Calculated properties

## clean tantalum (110) surface, ordered monolayer of the thiol C6HF5S (R-SH → RS* + ½ H2, R = pentafluorophenyl), packing density 4.35 molecules/nm², 2 per supercell
rev-vdW-DF2 results
remark: not checked against measurements
monolayer formation energy per molecule from the uncoated substrate and the vapor (negative values favorable): -2.93 eV
area-normalised energy of reaction between the uncoated substrate and the vapour (negative when exothermic): -12.7 eV/nm²
WF of the uncoated surface: 4.99 eV

## bare TiC(100), ordered monolayer of the thiol C8H18S (R-SH → RS* + ½ H2, R = octyl), 4.29 molecules per nm², 2 per cell
BEEF-vdW on rev-vdW-DF2 geometries results
remark: not checked against measurements
monolayer formation energy per molecule from the uncoated substrate and the vapor (negative values favorable): -0.73 eV
WF of the uncoated surface: 4.65 eV

## adsorbate-free wurtzite-structure ZnO(101̄0), ordered monolayer of the carboxylic acid C5H10O2 (R-COOH → RCOO* + H*, R = butyl, H* on a surface anion), packing density 4.47 molecules/nm², 3 per supercell
r2SCAN+rVV10 on rev-vdW-DF2 geometries results
remark: not checked against measurements
monolayer formation energy per molecule from the uncoated substrate and the vapor (negative values favorable): -2.39 eV

## bare (0001)-oriented α-Al₂O₃ substrate, ordered monolayer of the carboxylic acid C8H8O2 (R-COOH → RCOO* + H*, R = benzyl, H* on a surface anion), packing density 2.56 molecules/nm², 1 per supercell
BEEF-vdW on rev-vdW-DF2 geometries results
remark: not checked against measurements
monolayer formation energy per molecule from the uncoated substrate and the vapor (negative values favorable): -2.32 eV

## diamond(111), with one H on each top C atom, ordered monolayer of the alkyne C20H38 (C-H* + R-C≡CH → C-CH=CHR*, R = octadecyl), 4.56 molecules per nm², 1 per cell
rev-vdW-DF2 results
remark: not checked against measurements
monolayer formation energy per molecule from the uncoated substrate and the vapor (negative values favorable): -2.67 eV
area-normalised energy of reaction between the uncoated substrate and the vapour (negative when exothermic): -12.2 eV/nm²

## clean cobalt (0001) surface, ordered monolayer of the alcohol C18H38O (R-OH → RO* + ½ H2, R = octadecyl), packing density 4.76 molecules/nm², 1 per supercell
rev-vdW-DF2 results
remark: not checked against measurements
monolayer formation energy per molecule from the uncoated substrate and the vapor (negative values favorable): -2.25 eV
area-normalised energy of reaction between the uncoated substrate and the vapour (negative when exothermic): -10.7 eV/nm²
WF of the uncoated surface: 5.23 eV

## hydroxylated monoclinic HfO₂(1̄11) with 2.3 terminal and 2.3 bridging OH per nm², ordered monolayer of the silanetriol C8H20O3Si (O-H* + R-Si(OH)3 → O-Si(OH)2R* + H2O, R = octyl), packing density 4.58 molecules/nm², 2 per supercell
BEEF-vdW on rev-vdW-DF2 geometries results
remark: not checked against measurements; the silanes aren't cross-linked
monolayer formation energy per molecule from the uncoated substrate and the vapor (negative values favorable): -1.03 eV

## bare Pt(111), ordered monolayer of the thiol C7H8S (R-SH → RS* + ½ H2, R = benzyl), 3.75 molecules per nm², 1 per cell
BEEF-vdW on rev-vdW-DF2 geometries results
remark: not checked against measurements
monolayer formation energy per molecule from the uncoated substrate and the vapor (negative values favorable): -1.40 eV
WF of the uncoated surface: 5.93 eV